4H-SiC, chlorine–phosphorus defect pair (Cl_C–P_C), 4H polytype, charge -1, spin 1/2, on the hexagonal site of C and the quasi-cubic site of C, about C1 symmetry, nucleus: Si with 3 C at 1.83 to 1.84 Å and 1 Cl at 2.38 Å, with the most spin
functional: hybrid DFT (HSE06)
remark: probably depends on the cell's size; the isotropic part lacks core polarization
isotropic ²⁹Si hyperfine parameter A_iso: -66.4 MHz
anisotropic ²⁹Si hyperfine constant b (A∥ = a + 2b): -37.5 MHz